DFT results

formula; case; functional; Q_Bader(Ca), mean [e]; Q_Bader(Hf), mean [e]; Q_Bader(O), mean [e]
polar orthorhombic (Pca21) HfO2 with Ca on 6.25% of the cation sites and compensating vacancies on 3.12% of the O sites; clamped to the polar phase's (001) plane at 0% biaxial strain, in its own lowest orientation, one quasi-random Hf30Ca2O62 cell; r2SCAN+rVV10; 1.58; 2.72; -1.37